Calculated properties

Within r²SCAN, ZrNbAl6 in #123 is found to have a shear elastic modulus of 105 GPa and an elastic modulus of 245 GPa.
Within r²SCAN, chalcopyrite CdSnP2 in #122 is found to have a shear elastic modulus of 32 GPa and an elastic modulus of 81 GPa.
Within r²SCAN, HfZr2N in #36 is found to have a shear elastic modulus of 78 GPa and an elastic modulus of 198 GPa.
Within r²SCAN, Hf5Ga2C3 in R-3m is found to have a shear elastic modulus of 122 GPa and an elastic modulus of 292 GPa.
Pt2PdSi in #63 was studied in r²SCAN, where its shear elastic modulus equals 41 GPa and its elastic modulus equals 116 GPa.
Within r²SCAN, MgGa2GeO6 in #14 is found to have a shear elastic modulus of 75 GPa and an elastic modulus of 193 GPa.
luzonite Ga3AlAs4 was studied in r²SCAN, where its shear elastic modulus equals 47 GPa and its elastic modulus equals 116 GPa.
Zr4TiN5 in #87 was studied in r²SCAN, where its shear elastic modulus equals 159 GPa and its elastic modulus equals 396 GPa.